Q: What does MACE-MPA-0 (machine-learned potential) give for WC-type HfS (P-6m2)?
A: The V/N is 17.2 Å³ per atom.

Q: What does MACE-MPA-0 (machine-learned potential) give for orthorhombic OsB2 (biaxial ε∥ = +2.4%, (010) plane)?
A: The strain energy Es is 17.47 meV per atom and the average in-plane stress (σxx + σyy)/2 (tensile > 0) is 12.41 GPa.